Simulation summary

TaTeCl [P31m, No. 157] was studied in hybrid DFT (HSE06), where its calculated least direct gap equals 0.92 eV.
AcYO2Cl2 [Pmma, No. 51] was studied in hybrid DFT (HSE06), where its calculated least direct gap equals 6.23 eV.
Within r2SCAN+U, CrFe4O8 [C2/m, No. 12] is found to have a calculated least direct gap of 0.42 eV.
Within PBE0, scheelite-type BaWO4 [I41/a] is found to have a calculated least direct gap of 7.24 eV, a density of 6.30 g/cm³ and an energy above competing phases of -112 meV/atom. In the lab, it shows a density of 6.4 g/cm³ (tetragonal).
NbOsLi2O6 [R3, No. 146] was studied in hybrid DFT (HSE06), where its calculated least direct gap equals 2.14 eV and its density equals 6.41 g/cm³.
Within DFT (r2SCAN), Ba9Sr11O20 [R-3m] is found to have a calculated least direct gap of 2.31 eV.
Within hybrid DFT (HSE06), AlSiP3 [Pnma, No. 62] is found to have a calculated least direct gap of 1.29 eV.
WSeBr [F-43m, No. 216] was studied in hybrid DFT (HSE06), where its calculated least direct gap equals 1.82 eV.